Calculated properties

According to rev-vdW-DF2, the band of the antisymmetric C-H stretch of CH3 bonded to Si (4 modes per cell) at the reacting site after the step SiMe3* → SiMe2* + Me* (earlier: SiMe3(NMe2) dissociates at its bond to NMe2) on uncovered (111) face of iridium (1.0 nm² cell) (remark: not checked against measurements; the product may have lower forms) has a per-cell infrared absorption intensity for light polarized normal to the surface of 8.8 km/mol.
According to ωB97X-D3(BJ), the gas-phase abstraction Nb((CH3)3CN)(N(CH3)2)3 + CH3 → Nb((CH3)3CN)(CH3NCH2)(N(CH3)2)2 + CH4 has a distance between the C and H atoms of the reacting bond in the first reactant of 1.11 Å, a MBO of the reacting C–H bond in reactant 1 of 0.95, a Nb partial charge in the first reactant (Hirshfeld scheme) of 0.78 e and a Hirshfeld partial charge on C at the reaction center of the first reactant of -0.07 e.
At the ωB97M-V//r2SCAN+rVV10 level, the reaction Cu* + Cl* + Hacnac(g) → Cu(acnac)* + HCl(g) (acnac = 4-iminopent-2-en-2-olate) at a top Cu atom (originally bonded to 3 Cl) on CuCl(110) (1.60 nm² cell) (remark: not checked against measurements; the whole slab distorted, so it may not be the real surface) shows a reaction energy of the ligand's uptake of 0.61 eV.
According to r²SCAN, interstitial O in amorphous InGaZnO4 (cooled at 3 K/ps) (at a site where it rests at charge 0 as a peroxide ion, with O bonded to In at 2.19 Å, In at 2.22 Å, Zn at 2.26 Å, and O bonded to Ga at 2.10 Å, Zn at 2.11 Å) (remark: a learned potential made the glass; not checked against measurements, and a related check on crystals missed; the RPA puts such levels lower in energy; one site in one model) has a charge-state transition level (2−/0) under the CBM of 0.93 eV.
At the GGA-PBEsol level, a periodic (111) heterostructure of alternating B1-phase SrO and BaO layers (2 and 2 cation planes in turn, stress-free, space group R-3m, pseudocubic axes a ≤ b ≤ c) (remark: not checked against measurements) shows an a of 5.309 Å, a cell length b of 5.309 Å, a c-axis length of 5.309 Å, a volume per formula unit of 37.41 Å³ and a largest absolute difference between a cell angle and 90° of 0.2 degrees.
According to rev-vdW-DF2//r2SCAN+rVV10, the reaction H(surface) + HBr(g) → Br(surface) + H2(g) on germanium (110), monolayer hydrogen-terminated (one H per top Ge atom), after 6.6 H per nm² are replaced by bromine (1.36 nm² cell) (remark: r2SCAN+rVV10 missed its lab check on metals) has an integral reaction energy at this coverage, averaged from zero coverage of -0.72 eV and a mean reaction energy between 4.4 nm⁻² and this coverage of -0.46 eV.
According to r2SCAN on r2SCAN+rVV10 geometries, the 2H polytype of MoSe$_2$ (P63/mmc) with antimony replacing 6.25% of the selenium (2.0×10²¹ dopant atoms per cm³) (bulk layered crystal, periodic array of neutral dopants, at the undoped r2SCAN+rVV10 lattice, no spin-orbit coupling) (remark: the same calculation in HSE06 missed its lab check) has a calculated doped-minus-undoped band gap difference using the host-like band edges of -0.102 eV.
At the r²SCAN level, a Zn atom (bonded to 4 O; 3.23 Å from the defect) at interstitial H (charge -1; as a hydroxyl; nearest metals In at 2.4 Å, In at 2.7 Å, In at 2.7 Å, In at 2.8 Å and Zn at 2.8 Å) in amorphous In-Zn oxide (In:Zn = 2:1) (remark: such values missed their lab check; a learned potential made the glass; the structure isn't a minimum in HSE06; it may ionize in a larger cell; metals trap two of the electrons, and in HSE06 such forms are almost never as stable as charge +1) shows a ⁶⁷Zn quadrupole coupling constant (C_Q) of 23.0 MHz and a η (EFG) of 0.81.
At the r²SCAN level, Cu-for-Al substitution at the Σ5 (210)[001] symmetric tilt grain boundary in RuAl of CsCl type (substituting for Al 0.2 Å from the boundary plane, one solute atom per 1.19 nm²) (remark: not checked against measurements) shows a segregation energy from substitutional solution in the RuAl bulk (negative when the solute is bound) of -0.14 eV.
According to r²SCAN, ZrN in Fm-3m (in shear on (001) along [100], other stresses relaxed) has a relative volume change at 1.4% shear strain of 0.0 %, a relative volume change at 3.5% shear strain of 0.0 %, a relative volume change at 7% shear strain of 0.0 %, a relative volume change at 10.5% shear strain of 0.0 %, a relative volume change at 14% shear strain of 0.0 % and a relative volume change at 17.5% shear strain of 0.2 %.
According to ωB97M-V//r2SCAN+rVV10, the ligand transfer F* + Al(C2H5)3 → C2H5* + AlF(C2H5)2, which hands C2H5 to a top Al atom (originally bonded to 6 F) on 6-coordinate surface site on α-AlF$_3$(01$\bar{1}$2) (1.92 nm² cell) (remark: r2SCAN+rVV10 missed its lab check on barriers; a higher saddle may lie on the way; a lower path may exist; a more strongly bound state lies off this path; the product has a lower form) has an E$_a$,overall (largest rise from any state to a later one, incl. desorption) of 2.77 eV.
At the ωB97M-V/C-PCM//B3LYP-D4 level, the aqueous reaction HOCl + H16Si10 (SMILES [SiH2]1[SiH]2[SiH2][SiH]3[SiH2][SiH]1[SiH2][SiH]([SiH2]2)[SiH2]3) → HCl + H16OSi10 (SMILES O1[SiH2][SiH]2[SiH2][SiH]3[SiH2][SiH]1[SiH2][SiH]([SiH2]2)[SiH2]3) (undissociated molecules at 1 mol/L in pure water, no explicit solvent) (remark: checked against only a few measurements) shows a free energy of reaction ΔG$_r$ (T = 25 °C) of -383.5 kJ/mol.